Calculated properties

DFT-HSE06 gives CsYLuBr7 (Amm2) a calculated band gap of 4.20 eV.

DFT-HSE06 gives a zirconium atom occupying a tungsten lattice site in W2VCN2 (No. 187) (on 1 of 8 sublattice sites) a density of states within about 0.4 eV of the Fermi level of 0.155 states/eV per atom.

MVS gives a (11-20)-oriented surface of NaHS (No. 160) (film 19.9 angstroms in thickness) an electron affinity of 1.43 eV.

HSE12 gives a sheet of Hf2ZrS4Se2 (remark: doubtful) an electron affinity of 4.75 eV.